Computed values

With PBE, we obtain for ordered Mg0.5Zn0.5O (space group P4/mmm) (remark: doubtful: it includes the strain energy of another functional's geometry) an energy of mixing ΔE_mix (reference states: MgO and ZnO, both in space group Fm-3m) of -6.502 meV per atom.